Calculated properties

Calculations on the (110) face of MgAgCuIn in F-43m, cubic (4.6 Å film) with r2SCAN meta-GGA yield a surface energy of 0.79 J/m².

Calculations on the (100) face of MnCoSn4 in I422, tetragonal (12.9 Å film) with MACE-MPA-0 (machine-learned potential) yield a surface energy of 0.74 J/m².

With CHGNet 0.3.0 (machine-learned potential), we obtain for the (11-20) face of Eu2O2S in P-3m1, trigonal (3.8 Å film) a surface energy of 0.68 J/m².

Calculations on the (001) face of CoNiSi in Pnma, orthorhombic (7.0 Å film) with DFT (PBEsol) yield a surface energy of 2.47 J/m².

With vdW-DF3-opt2, we obtain for the (110) face of SrCu3Ge2 in C2/m, monoclinic (11.6 Å film) (remark: doubtful: it includes the strain energy of another functional's geometry) a surface energy of 1.18 J/m².

Calculations on the (110) surface of Ti2WAl in Fm-3m (6.7 Å film) with r2SCAN meta-GGA yield a surface energy of 2.35 J/m².

Calculations on the (001) face of ZrCuGe in Pnma, orthorhombic (11.0 Å film) with r2SCAN meta-GGA yield a surface energy of 2.15 J/m².

With HSE06 hybrid DFT, we obtain for the (010) face of BaAgSbSe3 in P2_1/m, monoclinic (10.6 Å film) (remark: doubtful: it includes the strain energy of another functional's geometry) a surface energy of 0.44 J/m².

Calculations on the (101) face of MoSi2-type Au2Al (15.6 Å film) with vdW-DF (remark: doubtful: it includes the strain energy of another functional's geometry) yield a surface energy of 0.99 J/m².

Calculations on the (010) face of CaMg5Se6 in C2/m, monoclinic (11.7 Å film) with DFT-LDA (remark: doubtful: it includes the strain energy of another functional's geometry) yield a surface energy of 1.03 J/m².

With HSE12, we obtain for the (10-10) face of Ta2RuN3 in P-62m, hexagonal (8.9 Å film) (remark: doubtful: it includes the strain energy of another functional's geometry) a surface energy of 3.38 J/m².

With mBEEF, we obtain for the (311) face of face-centered cubic Ag (7.3 Å film) (remark: doubtful: it includes the strain energy of another functional's geometry) a surface energy of 0.79 J/m². In the lab, Ag (Fm-3m) shows a mean surface energy of 1.14 J/m² (crystal-vapor).